Simulation summary

MACE-MPA-0 (machine-learned potential) predicts that HfTiN2O [Cm] has a ΔE_f of -2.06 eV/atom.

DFT (PBE) predicts that Ge2SiN4 [R3m, No. 160] (+1.5% equibiaxial strain in (0001), other strain components zero) (remark: doubtful) has a strain energy of 8.154 meV per atom.

PW91 gives CoIr2Si6 [I4/mmm] (remark: doubtful: it includes the strain energy of another functional's geometry) a ΔE_f of -0.43 eV/atom.

PBE+D3(BJ) gives Zn3Sn2HgO6 [Pmm2, No. 25] (under 6 GPa pressure) a lattice parameter a of 3.244 Å, a lattice parameter b of 10.65 Å, a lattice constant c of 4.609 Å, a density of 7.615 g/cm^3, an average distance from each atom to its closest neighbor of 2.020 Å and a ⟨d_NN⟩ (Hg site, 2-fold coordination) of 2.339 Å.

HSE03 predicts that a 2D slab of WSe2 (isotropic in-plane strain of +0.5%) has an EA of 3.67 eV.

r2SCAN meta-GGA predicts that Ga3InAl2As6 [P31m, No. 157] (under biaxial strain of +1.6% in the (0001) plane) has an effective mass of electrons of 0.07 m_0.

PET-OMat-S (machine-learned potential) predicts that Si8C3Ge5 [Cm, No. 8] (+2.4% equibiaxial strain in (001), other strain components zero) has a strain energy of 14.05 meV per atom and a mean in-plane stress (negative in compression) of 5.184 GPa.

DFT (PBE) predicts that TaW4GeSi9 [I4mm] (+1% biaxial strain in the (001) plane) has a DOS near E_F (about ±0.4 eV) of 0.200 states/eV per atom, a strain energy of 3.935 meV per atom and a mean in-plane stress (negative in compression) of 4.416 GPa.